DFT results

| compound | symmetry | system | measured | theory | remark | result |
|---|---|---|---|---|---|---|
| PbPoMnO6 | P312 | - | - | r2SCAN | - | maximum local spin moment 2.761 μB |
| fluorite urania | - | - | ordered moment 1.8 μB (fluorite, for U, 0 K) | r2SCAN | - | maximum local spin moment 2.025 μB |
| Nb4V3C2N5 | Imm2 | - | - | HSE06 | - | maximum local spin moment 1.568 μB |
| hexagonal yttria | P-3m1 | N incorporated on the O sublattice (6-fold site), 1 in every 18 substituted | - | PBEsol | doubtful: differences from other cells or methods may come from unequal k-meshes, smearings or other settings | maximum local spin moment 0.729 μB |
| B2 neptunium monotelluride | - | - | - | HSE06 | - | maximum local spin moment 4.338 μB |
| plutonium oxybromide | P4/nmm | (100) surface plane, 4.0-Å-thick slab | - | r2SCAN | - | maximum local spin moment 4.986 μB |
| RbCrI3 | C2/m | - | - | HSE12 | - | maximum local spin moment 3.859 μB |
| VSnS4 | Pmn21 | sheet, 1 layer | - | HSE06+D3(BJ) | - | maximum local spin moment 1.222 μB |
| rhombohedral europium oxyfluoride | - | (0001) surface plane, 6.4-Å-thick slab | - | r2SCAN | - | maximum local spin moment 5.913 μB |
| Li2UBr6 | C2/m | - | - | HSE06 | - | maximum local spin moment 1.920 μB |
| CuPbF6 | P-1 | Au substituting for Cu, 1 in 4 | - | PBEsol | - | maximum local spin moment 0.668 μB |
| YNiO3 | Pnma | (001) surface, 5.1 Å film | - | PBEsol | - | maximum local spin moment 0.639 μB |
| V3GaO8 | Cm | - | - | PBE0 | - | maximum local spin moment 0.999 μB |
| delafossite LaCuO2 | R-3m | Mo incorporated on the La sublattice, 1 in every 13 substituted | - | PBEsol+U | doubtful: differences from other cells or methods may come from unequal k-meshes, smearings or other settings | maximum local spin moment 2.307 μB |
| Na6Ag6Mn6Te11S | P31m | - | - | LDA+U | not the ground state | maximum local spin moment 4.512 μB |
| Ag2FeGeSe4 | Pmn21 | - | - | PBEsol | - | maximum local spin moment 3.006 μB |
| CuZn2P2O8 | P-1 | - | - | TASK | - | maximum local spin moment 0.682 μB |
| Nb2VS6 | Cm | - | - | HSE06+D3(BJ) | - | maximum local spin moment 1.579 μB |
| CaMg2La | Fm-3m | Ti incorporated on the Ca sublattice, 1 in every 8 substituted | - | PBEsol | doubtful | maximum local spin moment 1.454 μB |
| RbCu2VS4 | Ama2 | P substituting for S (next to 2 Cu and 1 V), 1 in 16 | - | r2SCAN+D3(BJ) | doubtful: the result may have an error that comes from the set-up or the analysis | maximum local spin moment 0.222 μB |
| Sr2GdRuO6 | P21/c | - | - | PBEsol+SOC | not the ground state; doubtful | maximum local spin moment 6.737 μB; maximum absolute m_orb over all atomic sites 0.035 μB |
| SnSi5Ge6 | P2 | neutral interstitial Si, supercell of 24 atoms | - | PBEsol | - | maximum local spin moment 0.003 μB |
| BaFeO3 | Pm-3m | - | - | HSE06 | - | maximum local spin moment 3.711 μB |
| MgMnSi | P4/nmm | - | - | HSE06 | doubtful: the result may owe much to the strain of another method's geometry | maximum local spin moment 3.355 μB |
| rhombohedral ScCuO2 | - | As incorporated on the Cu sublattice, 1 in every 7 substituted | - | Hartree-Fock | doubtful: differences from other cells or methods may come from unequal k-meshes, smearings or other settings | maximum local spin moment 0.571 μB |
| CoPdZnO4 | Imma | Al incorporated on the Zn sublattice, 1 in every 4 substituted | - | r2SCAN+rVV10 | - | maximum local spin moment 2.748 μB |
| strontium dialuminate | C2/c | Zr incorporated on the Al sublattice (site 1 of 2), 1 in every 8 substituted | - | HSE06 | doubtful: differences from other cells or methods may come from unequal k-meshes, smearings or other settings | maximum local spin moment 0.287 μB |
| manganese gallate | C2/m | - | MnGa2O4 (spinel, Fd-3m): ordered moment 3.6 μB (for Mn, Mn2+ on tetrahedral A sites, neutron diffraction) | r2SCAN | not the ground state | maximum local spin moment 4.381 μB |
| Li2MgIrO4 | P2/m | - | - | HSE06 | - | maximum local spin moment 0.692 μB |
| ordered K1.5Na0.5ZnSn | Pm | neutral K vacancy defect (site 2 of 3), supercell of 32 atoms | - | B3LYP | - | maximum local spin moment 0.068 μB |
| CaCoF4 | I41/a | (001) surface plane, 8.2-Å-thick slab | - | r2SCAN | - | maximum local spin moment 2.632 μB |
| ordered Sc0.25Ga0.375Al0.375N | Pm | neutral N vacancy defect (next to 1 Al and 3 Sc), supercell of 32 atoms | - | PBEsol | - | maximum local spin moment 0.178 μB |